Relaxed structures from a DFT study of Ti on Hf's site next to a vacancy of O in HfSiO4 (I41/amd)

They can include metastable forms, forms that only their symmetry keeps from distorting, and reference structures, such as a clean host or a free molecule. Many lattices were held, and may come from another functional. Learned potentials proposed many of the starting structures, and made any amorphous part.

A supercell with the defect (29 Hf, 119 O, 30 Si and 1 Ti atoms, charge +1, net moment 1 μB), relaxed in HSE06:
179
Lattice="9.8718 3.2906 8.9562 3.2906 -9.8718 -8.9562 -3.2906 9.8718 -8.9562" pbc="T T T"
O -0.001 0.445 -16.931
Si -0.005 1.583 -15.742
O 1.22 -1.626 -15.228
O 1.201 1.59 -14.642
Hf 3.282 1.643 -14.197
O 3.296 -0.423 -13.773
O -0.012 3.712 -13.129
Si 3.289 -1.631 -12.687
Hf 0.008 1.641 -12.711
O 2.075 -4.912 -12.268
O 2.076 1.649 -12.293
O 4.504 1.647 -12.279
O 2.078 -1.63 -11.6
O 4.504 -1.63 -11.606
Si 3.291 -4.881 -11.202
Si 3.289 1.655 -11.204
Hf 0.007 4.922 -11.179
O -0.002 0.421 -10.774
O 6.643 0.424 -10.789
O 0.029 2.848 -10.796
O 6.586 2.854 -10.777
O 3.291 -6.096 -10.107
O 3.292 -3.693 -10.101
O 3.29 0.446 -10.116
O 3.298 2.865 -10.118
Hf 3.293 -8.068 -9.69
Hf 3.289 -1.618 -9.701
Si 0.017 1.643 -9.706
Si 6.663 1.635 -9.697
Hf 3.291 4.936 -9.704
O 1.213 -1.689 -9.27
O 5.361 -1.639 -9.288
O -1.203 4.922 -9.271
O 1.22 4.946 -9.285
O 5.369 4.922 -9.306
O 5.359 -4.94 -8.618
O 5.427 1.626 -8.626
O 1.23 1.657 -8.62
O 7.889 1.656 -8.632
O -1.311 8.246 -8.63
Hf 3.299 -4.887 -8.191
Si 6.572 -1.652 -8.201
Hf 3.325 1.659 -8.217
Si 6.583 4.896 -8.233
Si 0.01 4.952 -8.2
O 3.274 -6.994 -7.799
O 3.29 -2.839 -7.793
O 3.295 -0.415 -7.8
O 3.305 3.733 -7.801
O 3.302 6.161 -7.793
O 6.584 6.118 -7.156
O 6.562 -2.864 -7.12
O 6.585 -0.439 -7.12
O 0.017 3.741 -7.112
O 6.579 3.707 -7.132
O -0.002 6.162 -7.119
Hf 6.578 -4.937 -6.711
Si 3.291 -1.623 -6.714
Hf 6.611 1.632 -6.728
Hf 0.014 1.692 -6.742
Si 3.3 4.944 -6.715
Hf -0.026 8.238 -6.72
O 2.028 -4.879 -6.304
O 4.471 -4.915 -6.309
O 2.088 1.658 -6.312
O 4.52 1.657 -6.312
O 8.656 1.659 -6.274
O 2.087 8.234 -6.315
O 4.535 8.269 -6.303
O 8.654 4.889 -5.689
O 2.062 -1.626 -5.649
O 4.495 -1.638 -5.627
O 8.659 -1.646 -5.629
O 2.088 4.939 -5.632
O 4.521 4.949 -5.638
Si 3.255 -4.925 -5.225
Hf 6.578 -1.646 -5.221
Si 3.304 1.657 -5.231
Si 9.873 1.651 -5.207
Hf 6.59 4.915 -5.233
Hf 0.005 4.957 -5.217
Si 3.304 8.235 -5.231
O 0.008 0.489 -4.858
O 6.583 7.15 -4.898
O 6.565 -6.151 -4.821
O 6.574 -3.725 -4.815
O 6.586 0.434 -4.814
O 0.004 2.883 -4.777
O 6.585 2.87 -4.805
O 0.001 7.023 -4.806
O 3.29 7.016 -4.154
O 3.239 -3.723 -4.129
O 9.892 -3.73 -4.15
O 3.296 0.443 -4.146
O 9.875 0.433 -4.132
O 3.291 2.866 -4.142
O 9.864 2.86 -4.122
O 3.327 9.441 -4.138
Si 6.572 -4.94 -3.736
Hf 3.292 -1.629 -3.724
Hf 9.867 -1.646 -3.744
Si 6.588 1.645 -3.733
Si 0.005 1.653 -3.718
Hf 3.295 4.945 -3.73
Si 6.581 8.127 -3.627
O 5.36 -1.653 -3.321
O 7.789 -1.653 -3.317
O 1.232 -1.498 -3.309
O 1.217 4.96 -3.315
O 5.384 4.968 -3.329
O 7.794 4.973 -3.344
O 5.361 -4.939 -2.654
O 7.789 -4.938 -2.659
O 5.371 1.641 -2.655
O 1.197 1.603 -2.61
O 7.797 1.636 -2.645
O 5.351 8.05 -2.591
O 7.81 8.048 -2.59
Hf 9.86 -4.957 -2.255
Si 6.571 -1.653 -2.241
Hf 3.306 1.641 -2.241
Hf 9.871 1.641 -2.235
Si 6.594 4.928 -2.238
Hf 3.279 8.214 -2.225
O 9.876 -2.878 -1.85
O 3.228 -2.861 -1.827
O 3.283 -0.428 -1.818
O 9.864 -0.441 -1.842
O 3.291 3.721 -1.831
O 3.271 6.142 -1.825
O 6.579 10.217 -1.291
O 6.561 -2.863 -1.157
O 6.561 -0.443 -1.155
O 6.599 3.699 -1.178
O 6.588 6.104 -1.114
Si 9.861 -1.662 -0.786
Hf 6.579 1.634 -0.75
Si 3.205 -1.647 -0.739
Si 3.287 4.93 -0.743
Hf 6.58 8.171 -0.684
O 11.089 -4.939 -0.353
O 4.501 1.649 -0.343
O 8.656 1.59 -0.315
O 2.073 1.668 -0.343
O 4.496 8.206 -0.316
O 4.441 -1.659 0.334
O 8.649 -1.671 0.305
O 11.074 -1.661 0.307
O 4.499 4.927 0.34
O 8.676 4.946 0.338
Hf 6.528 -1.644 0.733
Si 3.289 1.65 0.739
Hf 6.585 4.916 0.748
Si 9.87 1.598 0.76
Ti 6.582 11.418 0.907
O 6.58 2.847 1.147
O 6.581 9.406 1.134
O 6.566 0.422 1.153
O 6.584 6.989 1.186
O 3.295 0.435 1.815
O 3.284 2.86 1.825
O 9.872 2.858 1.801
O 9.869 0.412 1.909
Hf 9.855 -1.725 2.107
Si 6.572 1.637 2.232
Si 6.583 8.224 2.247
O 5.368 4.925 2.65
O 7.806 4.924 2.645
O 5.367 1.641 3.319
O 7.801 1.649 3.3
O 7.798 8.233 3.326
Hf 9.866 1.804 3.658
Si 6.588 4.933 3.723
O 9.872 -0.17 4.821
O 6.582 3.722 4.81
Hf 6.569 1.651 5.227
O 8.633 1.789 5.64
Si 9.868 0.924 6.196
O 8.682 4.887 6.344
